Simulation summary

Task: estimate the r²SCAN+rVV10 result for a self-trapped hole in AgScP2Se6 (P-31c).
Answer: E$_{trap}$ 0.09 eV, height of the level above the top of the valence band 0.35 eV and distortion energy E$_{dist}$ 0.26 eV

Q: What does r²SCAN give for a neutral F vacancy in InBF4 (Pnma) (site 4c at 0.19 0.25 0.56, F-rich)?
A: The formation energy without structural relaxation is 6.45 eV and the change in net magnetisation is 1 μ_B.

Task: estimate the r²SCAN with HSE06 band edges result for an aluminum-on-germanium substitution in orthorhombic magnesium orthogermanate (No. 74) (remark: further charges may be stable).
Answer: acceptor ionization energy (−1/0) 1.80 eV and transition level ε(−1/0) measured down from the CBM 3.13 eV

Task: estimate the r²SCAN result for a random substitutional alloy of Mn$_{0.5}$Ga$_{0.5}$Ni (No. 221) (remark: The cell didn't keep the structure that is given, since it was strained by 7%, so its values are those of a distorted form).
Answer: E$_{form}$ -0.34 eV/atom

Q: What does r²SCAN give for the rhombohedral YNiAl$_{4}$Ge$_{2}$ (10$\bar{1}$4) surface (No. 166) (terminated by Al over Al and Ge)?
A: The surface energy σ is 1.05 J m-2.

Q: What does r²SCAN+rVV10 give for tetragonal Zr$_{3}$Te$_{2}$ (No. 139)?
A: The single-layer strain on separation from the parent crystal is 0.0 %, the stacking period per layer in the parent crystal is 9.09 Å and the shortest interlayer contact distance d$_{min}$ is 4.02 Å.

Q: What does r²SCAN+rVV10 give for monoclinic CePuCl$_{5}$ (No. 11)?
A: The E$_{hull}$ is 34 meV per atom, the cohesive energy E$_{c}$ is 4.63 eV/atom and the theoretical density is 4.95 g cm⁻³.

Q: What does r²SCAN with HSE06 band edges give for a vacancy on the oxygen sublattice in garnet-type Ca$_{3}$In$_{2}$Si$_{3}$O$_{12}$ (in the growth that favours it most) (remark: further charges may be stable)?
A: The defect formation energy at mid-gap is 1.66 eV.

Task: estimate the r²SCAN result for the tetragonal SrZn$_{11}$ (1 1 0) surface (No. 141) (terminated by half a plane of SrZn over 2 Zn).
Answer: E$_{vac}$ − E$_{F}$ 3.67 eV

Q: What does r²SCAN give for N/Ta site exchange in hexagonal ditantalum nitride (No. 162) (charge: 0) (remark: ends as another defect, in which an exchanged atom lies far from the site that it was given)?
A: The site-exchange energy for two neighboring atoms is 10.78 eV.

Q: What does r²SCAN give for Ge/Ru site exchange in cubic Sc$_{4}$Ru$_{7}$Ge$_{6}$ (No. 229) (charge: 0)?
A: The site-exchange energy for two neighboring atoms is 1.10 eV.

Q: What does r²SCAN give for a zirconium-on-aluminum substitution paired with a nitrogen-on-oxygen substitution in alpha-alumina (No. 167)?
A: The association energy (positive means attraction) for N$_{\mathrm{O}}^{+1}$ + Zr$_{\mathrm{Al}}^{+1}$ -> (N$_{\mathrm{O}}$-Zr$_{\mathrm{Al}}$)$^{+2}$ is -0.28 eV, the association energy (positive means attraction) for N$_{\mathrm{O}}^{0}$ + Zr$_{\mathrm{Al}}^{+1}$ -> (N$_{\mathrm{O}}$-Zr$_{\mathrm{Al}}$)$^{+1}$ is 0.14 eV, the association energy (positive means attraction) for N$_{\mathrm{O}}^{-1}$ + Zr$_{\mathrm{Al}}^{+1}$ -> (N$_{\mathrm{O}}$-Zr$_{\mathrm{Al}}$)$^{0}$ is 0.98 eV, the association energy (positive means attraction) for N$_{\mathrm{O}}^{-1}$ + Zr$_{\mathrm{Al}}^{0}$ -> (N$_{\mathrm{O}}$-Zr$_{\mathrm{Al}}$)$^{-1}$ is 0.18 eV and the association energy (positive means attraction) for N$_{\mathrm{O}}^{-1}$ + Zr$_{\mathrm{Al}}^{-1}$ -> (N$_{\mathrm{O}}$-Zr$_{\mathrm{Al}}$)$^{-2}$ is -0.56 eV.

Task: estimate the r²SCAN result for the hexagonal Sc$_{7}$P$_{3}$ (10$\bar{1}$1) surface (No. 186) (terminated by P over 2 Sc).
Answer: E$_{vac}$ − E$_{F}$ 3.32 eV

Task: estimate the r²SCAN+rVV10 result for the rhombohedral RbCeTe$_{2}$ (10$\bar{1}$4) surface (No. 166) (terminated by Te over RbCe).
Answer: surface energy σ 0.38 J m-2

Q: What does r²SCAN+rVV10 give for Sb/Si site exchange in trigonal Sb$_{4}$SiTe$_{7}$ (No. 164) (charge: 0)?
A: The site-exchange energy for two neighboring atoms is 0.08 eV.

Q: What does r²SCAN give for the orthorhombic Sc$_{5}$In$_{2}$Te$_{2}$ (1 0 0) surface (No. 64) (terminated by Te over 2 Sc)?
A: The E$_{vac}$ − E$_{F}$ is 3.66 eV.